* In5Ag2Ba(100) slab (Immm, #71): r2SCAN surface energy γ 0.59 J m⁻²